First-principles data

GGA-PBE gives LiNbO3-type nickel titanium oxide ((0001) biaxial strain, ε = +2%) a maximum local spin moment of 1.451 μ_B, a strain energy E<sub>s</sub> of 6.886 meV/atom and a mean in-plane stress σ<sub>∥</sub> (positive = tensile) of 5.647 GPa. Experiment gives unstrained NiTiO3 (R-3) an ordered moment of 2.3 μB (for Ni, neutron diffraction).
PBE0 gives ZnFe2HfO6 (space group R3) (+2.25% shear strain between [0001] and [11-20]) (remark: doubtful: differences from other cells or methods may come from unequal k-meshes, smearings or other settings) a maximum local spin moment of 3.962 μ_B.